DFT results

According to HISS, Cl on O's site in amorphous In-Ga-Zn oxide (In:Ga:Zn = 1:4:1) (at an O site originally bonded to Ga at 1.83 Å, Ga at 1.92 Å, Ga at 2.15 Å, Fermi level at the conduction band minimum, against ½Cl2 and ½O2) (remark: a learned potential made the glass; not checked against measurements; one site in one model) has a formation energy (charge +1) of 2.90 eV.

At the rev-vdW-DF2 on r2SCAN+rVV10 geometries level, the reaction Si-CH3 + HF → Si-F + CH4 of one molecule with one Si-CH3 bond in amorphous hydrogenated silicon carbide (a-SiC:H) containing 42 at.% hydrogen (Si$_{40}$C$_{44}$H$_{60}$ model) (at one 1.88 Å bond picked for a low transition state, with the attacked Si bonded to 2 C and 2 Si, and the leaving C to 3 H and 1 Si at angles of 108°, 109° and 114° to the bond) (remark: barely checked against measurements; the glass is a bond-switching model; probably about 0.2 eV too low, to judge by coupled cluster on molecules) shows a transition-state energy (relative to the free gas and the empty glass) of 1.17 eV and an activation barrier (from the molecule's lowest state beside the bond) of 1.27 eV.

At the HSE06-D3(BJ)//r2SCAN+rVV10 level, the ligand transfer F* + SiCl4 → Cl* + SiFCl3, which hands Cl to a top Al atom (originally bonded to 5 F) on (01-12) surface of α-AlF$_3$ at its pentacoordinate site (1.92 nm² slab cell) (remark: not checked against measurements) shows an adsorption energy before reaction (negative if bound) of -0.64 eV and a reaction energy (from the separated reactants to the adsorbed products, before desorption) of -0.46 eV.

According to RPBE, the Rh adatom on the MnP-type RhSi(010) surface with mixed Rh/Si termination (without surface reconstruction) (remark: not checked against measurements) has an effective formation energy (against the bulk, stoichiometric crystal at 300 °C) of 0.34 eV.

According to RPBE, scandium trialuminide [Pm-3m] (ordered fcc (L1_2), tensile axis ∥ [110], σ$_{ij}$ = 0 except for the axial component) has a true tensile stress (at 15% tensile strain) of 8.76 GPa, a true tensile stress (at 17.5% tensile strain) of 9.07 GPa, a true tensile stress (at 20% tensile strain) of 8.97 GPa and a true tensile stress (at 22.5% tensile strain) of 5.39 GPa.

At the RPBE level, three-coordinated Si defect (2 × Si, 1 × O neighbors) near the interface of Si(001) with Al$_2$O$_3$ (0.6 Å into the Si from interface 1, the upper (001) face of Si against Al2O3, total charge 0, reaction: Si-H + HF → Si-F + H2) (remark: one path at one site in one model; not checked against measurements) shows a forward barrier of 1.41 eV, a reverse barrier of 1.24 eV and a reaction energy (final less initial state) of 0.17 eV.

At the r2SCAN+rVV10//rev-vdW-DF2 level, the reaction Mo(C6H6)(CO)3* → Mo(C6H6)(CO)2* + CO* on Mo(110) (remark: this method puts whole depositions too far uphill) shows a reaction energy (each species adsorbed separately) of -0.34 eV.

At the r2SCAN ΔSCF on r2SCAN+rVV10 geometries level, a C atom (in C11H24HfN3, which has no bond to the surface; bonded to 3 H and N; 3.9 Å above the adsorbate-free surface's top heavy atom) of reacted HfCp(NMe2)3 (turned into C11H24HfN3 (with H from the slab, with no bond to the surface)) on ruthenium (0001) bearing a complete H adlayer in the fcc positions (θ = 0.99 nm⁻²) (remark: its lab check passed, but had no case like this; other products may be lower; the hole is probably overscreened in this small cell; a charge-transfer final state, so the main line may lie higher) shows a core-level C 1s binding energy (from the Fermi level, calibrated to one measured line) of 286.44 eV.

According to transition-state theory on r2SCAN+rVV10, HfCl4 adsorbed on a full inhibitor layer of 1,2-ethanedithiol (bound by ethanedithiol → C2H4* + 2 S* + H2; 2.0 per nm²), less one molecule per cell, on bare W(110) (1.48 nm² cell) (remark: not checked against measurements; with estimated vibrations) has a Arrhenius activation energy of molecular desorption (250 °C) of 2.12 eV, a log10 of the prefactor of molecular desorption in s⁻¹ (250 °C) of 18.3, a log10 of the rate constant of molecular desorption in s⁻¹ (150 °C) of -7.0, a log10 of the rate constant of molecular desorption in s⁻¹ (250 °C) of -2.1 and a log10 of the rate constant of molecular desorption in s⁻¹ (350 °C) of 1.1.

At the RPBE level, C trapped at a vacancy in Co [Fm-3m] (ferromagnetic, C next to 5 Co) (remark: not checked against measurements) shows a binding energy of interstitial C to the vacancy (positive if they attract, without zero-point energy) of 0.13 eV and a binding energy of interstitial C to the vacancy (positive if they attract, with zero-point energy) of 0.14 eV.

According to PBE0-D3(BJ)//ωB97X-D3(BJ), the gas-phase dissociative ionization e⁻ + ZnHEt → ZnEt + H⁺ + 2 e⁻ (remark: not checked against measurements) has a thermochemical threshold energy at 0 K of 16.79 eV.

According to r2SCAN+rVV10, Si3H8 adsorbed on α-cristobalite SiO2(101) with 4.9 single silanols per nm² (coverage 0.61 per nm², intact) has a shortest nonbonded distance from adsorbate H to surface Si of 3.08 Å.

According to DD-r2SCAN, the complex formed by Sr replacing Hf and interstitial H in monoclinic hafnia (spin state with total moment 1 μB for defect charge -2 and 0 μB for defect charge -3) (remark: one charge is never the lowest (negative U); the pair isn't bound at some charges) has a transition level above valence band (-2/-3) of 3.31 eV and a transition level below conduction band (-2/-3) of 3.27 eV.

At the r2SCAN+rVV10 level, monoclinic (P21/c) HfO2 with Mg on 3.12% of the cation sites and compensating vacancies on 1.56% of the O sites (clamped to the polar phase's (111) plane at +3% biaxial strain, in its own lowest orientation, one quasi-random Hf31MgO63 cell) shows an effective coordination number of Mg of 5.8, a mean bond length of Mg of 2.123 Å, an effective coordination number of Hf of 6.6, a mean bond length of Hf of 2.126 Å, an effective coordination number of O of 3.4 and a mean bond length of O of 2.124 Å.

At the r2SCAN+rVV10 level, the Mo interstitial defect inside an unsupported 2H-MoS$_2$ monolayer with 2% in-plane biaxial tensile strain shows a most stable charge with Fermi level in mid gap of 0.00 e.

At the ωB97M-V//ωB97X-D3(BJ) level, the TaBr$_4$Cl···Al(CH$_3$)$_2$Br product complex formed by gas-phase ligand exchange between TaBr$_5$ and Al(CH$_3$)$_2$Cl (S = 0) (remark: not checked against measurements) shows an enthalpy at 298 K relative to the separated reactants of -95.0 kJ/mol.

According to r2SCAN, an O atom (neighbours Ga at 1.85 Å (which has 3 O), Zn at 2.02 Å (4 O), In at 2.20 Å (5 O), Zn at 2.29 Å (4 O); 2.61 Å from the defect) at an O vacancy (charge +1; the missing O was bonded to 1 In, 1 Ga and 1 Zn; nearest metals Ga at 1.9 Å, Zn at 2.3 Å, In at 2.5 Å, Zn at 3.2 Å and In at 3.4 Å) in glassy InGaZnO$_4$ (remark: a learned potential made the glass; it may ionize in a larger cell; this form is never the stable one in HSE06) has a net s spin on the atom (in its PAW sphere) of 0.008 electrons and a net p spin on the atom (in its PAW sphere) of 0.046 electrons.

At the LAK on r2SCAN geometries level, a Ga atom (bonded to 4 O at 1.81 to 1.92 Å) in glassy Ga$_2$O$_3$ (melt-quench model no. 3, without defects) (remark: such values missed their lab check; a learned potential made the glass) shows a quadrupole coupling C_Q of ⁷¹Ga of -19.8 MHz.

At the rev-vdW-DF2 on r2SCAN+rVV10 geometries level, the reaction Si-CH3 + CH3OH → Si-OCH3 + CH4 of one molecule with one Si-CH3 bond in amorphous carbon-doped silicon oxide (SiCOH) with a methyl/Si molar ratio of two thirds (represented by Si$_{27}$C$_{18}$O$_{45}$H$_{54}$) (attack on Si bonded to 3 O and 1 C, cleaving one typical 1.83 Å bond to C that carries 3 H and 1 Si, at 108°, 111° and 113° to that bond) (remark: barely checked against measurements; the glass is a bond-switching model; probably about 0.2 eV too low, to judge by coupled cluster on molecules) shows a transition-state energy (relative to the free gas and the empty glass) of 1.79 eV and an activation barrier (from the molecule's lowest state beside the bond) of 1.75 eV.

At the r2SCAN-D4//ωB97X-D3(BJ) level, gaseous CHFI2 (name: fluorodiiodomethane) (remark: not checked against measurements) shows an adiabatic ionization energy (the cation is rearranged) of 9.08 eV, a vertical electron affinity of 0.59 eV, an adiabatic electron affinity of 1.52 eV and an anion vertical detachment energy of 2.53 eV.

At the HSE06 at r2SCAN's lattice level, interstitial Be in c-silicon (tetrahedral T$_d$ center with net charge +2) shows a mean distance from Be to 4 Si neighbours (for the defect's Be, 64-site cell, one k-point) of 2.407 Å.

At the r2SCAN-D4//ωB97X-D3(BJ) level, gas-phase negative ion formation via e⁻ + NbCl$_2$ → NbCl⁻ + Cl (remark: not checked against measurements; a ground state's spin is unsure) shows a thermochemical threshold energy at 0 K of 3.83 eV.

According to harmonic transition-state theory on optB88-vdW//rev-vdW-DF2, the decomposition of chemisorbed or physisorbed SiI$_4$ to surface-bound SiI$_3$ and I on Co/Si-terminated CoSi(100) (remark: the same calculation in rev-vdW-DF2 missed its lab check on barriers; further bonds break past the saddle) has a log10 of the backward rate constant in s⁻¹ (300 °C, per site at unit coverages) of 11.5 and a log10 of the reaction probability per collision from the gas (300 °C) of 0.0.

At the HSE06 level, V_O + N near the interface of a-Al$_2$O$_3$ on a-InGa$_3$Zn$_2$O$_8$ (z = 4.9 Å into amorphous InGa$_3$Zn$_2$O$_8$, with z = 0 at interface 1) (remark: one site in one model; the glass itself may hold the carrier; this method missed its lab check) shows a transition level above valence band of amorphous InGa3Zn2O8 (+1/0) of 2.07 eV and a transition level above valence band of amorphous InGa3Zn2O8 (0/-1) of 2.51 eV.

According to optB88-vdW//rev-vdW-DF2, the reaction PH3* → PH2* + H* on Ni-terminated δ-Ni2Si(100) (axes b < a < c) (remark: not checked against measurements) has a reaction energy (each species adsorbed separately) of -0.28 eV.

At the r2SCAN+rVV10 level, Ca/Zr co-doped rocksalt Al$_{0.75}$Sc$_{0.25}$N with 2.08% Ca and 2.08% Zr on the cation sites (0 GPa, Al$_{34}$Sc$_{12}$ZrCaN$_{48}$ quasirandom supercell, single configuration) (remark: this method missed its lab check) shows an energy relative to the wurtzite phase of 166.4 meV per formula unit.

According to transition-state theory on r2SCAN+rVV10, the etch step (*N)2(*NH)SiBr + HF(g) → (*N)2(*NH)SiF + HBr(g) (HF replacing Br) on β-Si$_3$N$_4$(0001) surface with 6.0 NH$_2$ groups and 6.0 NH groups per nm² (A$_{cell}$ = 1.50 nm²) (remark: this method missed its lab check on barriers) has a log10 of the rate of crossing the barrier in s⁻¹ (from the gas at 1 Torr, per free site, 250 °C) of -4.0, a log10 of the rate of crossing the barrier in s⁻¹ (from the gas at 1 Torr, per free site, 600 °C) of -1.0, a log10 of the rate constant of crossing the barrier in s⁻¹ (from the adsorbed state, 25 °C) of -11.7, a log10 of the rate constant of crossing the barrier in s⁻¹ (from the adsorbed state, 250 °C) of -0.9 and a log10 of the rate constant of crossing the barrier in s⁻¹ (from the adsorbed state, 600 °C) of 5.0.

At the rev-vdW-DF2 level, *Rh(CH$_2$CHCHCH$_2$) → *Rh(CH$_2$CHCCH$_2$) + *H over Rh(211) (remark: this method missed its lab check) shows an activation barrier from the adsorbed reactant of 0.79 eV.

At the HSE06 on r2SCAN geometries level, an O atom (bonded to 3 In and 1 Zn; 3.36 Å from the defect) at an O vacancy holding one H (charge +1; as H on metal; the missing O was bonded to 2 In and 2 Zn; nearest metals Zn at 1.8 Å, Zn at 2.0 Å, In at 2.3 Å, In at 2.6 Å and Ga at 3.4 Å) in amorphous 2:1:1 indium-gallium-zinc oxide (remark: such values missed their lab check; a learned potential made the glass) shows a quadrupole coupling C_Q of ¹⁷O of 3.97 MHz.

According to r2SCAN, S substituting for Al at the coincidence interface of Al-terminated θ-CuAl2(001) with TiN(001) (one solute atom per 0.72 nm², matched at 1:4 surface cells, rotated by 0°, TiN strained by 0.3% and 0.3%) (remark: this method missed its lab check; an idealized interface, with no sites tried inside the TiN) has a Rice-Wang change in the work of separation per solute atom (negative if embrittling) (solute on the CuAl2 fracture surface) of -1.65 eV and a change in the work of separation per area (solute on the CuAl2 fracture surface) of -0.37 J/m².

According to r2SCAN+rVV10 on r2SCAN geometries, interstitial Co in borosilicate glass at 4 B : 15 Si (total charge +2, E$_F$ halfway between the band edges, sample mean over cells with the metal at each cell's lowest-energy site) (remark: not checked against measurements; the glass is a bond-switching model) has a solution energy (against bulk Co) of 4.03 eV and a solution energy (against a free Co atom) of -0.86 eV.

According to r2SCAN, an H atom (of a hydroxyl; nearest O at 0.970 and 2.46 Å; its O has Zn at 1.98 Å (which has 4 O), In at 2.19 Å (5 O), In at 2.53 Å (6 O)) at interstitial H (charge +1; as a hydroxyl; nearest metals Zn at 2.3 Å, In at 2.6 Å, In at 2.8 Å, Ga at 2.8 Å and Zn at 3.3 Å) in amorphous 1:1:2 indium-gallium-zinc oxide (remark: such values missed their lab check, which had only other elements; a learned potential made the glass) has a quadrupole coupling C_Q of ²H of 0.290 MHz and a field-gradient asymmetry η of 0.03.